## Ti₂FePd₉ [P4/mmm], +1.5% shear, axes [001] and [100]
HSE06 results
net magnetic moment μ: 0.38 Bohr magnetons per atom

## TiVFeCo [F4̄3m], (001)-plane biaxial strain: +0.8%
PBEsol results
net magnetic moment μ: 0.43 Bohr magnetons per atom

## Ni₇Zn₃ [C2/m], ferromagnetic order
HSE06 results
net magnetic moment μ: 0.34 Bohr magnetons per atom

## FeCo4Pt6Mn [Pmm2]
vdW-DF2 results
net magnetic moment μ: 1.23 Bohr magnetons per atom

## BaLaFe2O6 [P4/mmm]
PBEsol results
net magnetic moment μ: 0.67 Bohr magnetons per atom

## Fe₇Pb [I4/mmm]
HSE06 results
net magnetic moment μ: 2.53 Bohr magnetons per atom

## CrSbS₂ [C2/m]
HSE06 results
net magnetic moment μ: 0.00 Bohr magnetons per atom

## K₂MnBr₄ [I4/mmm]
DD-RSH-CAM results
remark: not the ground state
net magnetic moment μ: 0.71 Bohr magnetons per atom

## YNi3Si2 [P6/mmm], on the lattice of YRh3Si2
LDA results
net magnetic moment μ: 0.00 Bohr magnetons per atom

## CoPtPd₂ [I4̄m2], with the lattice vectors of CoPtNi₂
HSE12 results
net magnetic moment μ: 0.77 Bohr magnetons per atom

## ErIrSi₃ [I4mm], ε_[001] = -1.6%, uniaxial
PBEsol+SOC results
net magnetic moment μ: 0.48 Bohr magnetons per atom

## MnRu2In3 [P4/mmm]
PBEsol results
net magnetic moment μ: 0.54 Bohr magnetons per atom

## Co₆PdNi [Pmm2]
PBEsol results
net magnetic moment μ: 1.36 Bohr magnetons per atom

## SFWO (Sr₂FeWO₆) [Fm3̄m]
PBEsol results
net magnetic moment μ: 0.40 Bohr magnetons per atom

## Mn₃Ge [Pm3̄n]
PBEsol+SOC results
remark: doubtful
net magnetic moment μ: 0.50 Bohr magnetons per atom
expt.: Mn3Ge (D0_22, I4/mmm): saturation moment per atom 0.23 μB (298 K, composition Mn3.4Ge)

## Mg₆OsS₆O₂ [I4/mmm]
TM results
net magnetic moment μ: 0.13 Bohr magnetons per atom

## NaTi2O4 [Pnma]
PBEsol+SOC results
net magnetic moment μ: 0.14 Bohr magnetons per atom

## Mn2O3 [Ia-3]
vdW-DF-C09 results
net magnetic moment μ: 1.60 Bohr magnetons per atom

## Y2Fe2O5 [P42/m]
PBEsol results
net magnetic moment μ: 0.44 Bohr magnetons per atom

## Sc₂FeCo₃ [R3̄m], (0001)-plane biaxial strain: -0.8%
PBEsol results
net magnetic moment μ: 0.46 Bohr magnetons per atom

## Na3Li3Zn2NiO6 [P31m]
vdW-DF2 results
net magnetic moment μ: 0.13 Bohr magnetons per atom

## Fe10CoPd [C2/m]
LDA results
net magnetic moment μ: 2.31 Bohr magnetons per atom

## SrCaFeGeO₆ [I4̄m2]
PBEsol+SOC results
net magnetic moment μ: 0.35 Bohr magnetons per atom

## IrCoNi₂Al₄ [Cm]
PBEsol results
net magnetic moment μ: 0.03 Bohr magnetons per atom

## Pb₄MnSe₂Te₃ [I4mm]
PBEsol results
remark: not the ground state
net magnetic moment μ: 0.50 Bohr magnetons per atom

## Pd₈Mn [I4/mmm], AFM, alternating (101) planes
OFR2 results
net magnetic moment μ: 0.00 Bohr magnetons per atom

## LaRuCrSi₂ [I4̄m2]
AM05 results
net magnetic moment μ: 0.42 Bohr magnetons per atom

## NpAsTe [P4/nmm], ε_[001] = +1%, uniaxial
LDA results
net magnetic moment μ: 1.18 Bohr magnetons per atom

## BaLuCuCoO5 [P4mm]
LDA results
net magnetic moment μ: 0.00 Bohr magnetons per atom

## RbMoBr6 [R-3m]
PBEsol results
net magnetic moment μ: 0.12 Bohr magnetons per atom

## TiWMoCo [Imm2], ε_[010] = +1%, uniaxial
HSE06 results
net magnetic moment μ: 0.38 Bohr magnetons per atom

## L12 CrPd₃, (001)-plane biaxial strain: +0.8%
r2SCAN+rVV10 results
net magnetic moment μ: 0.00 Bohr magnetons per atom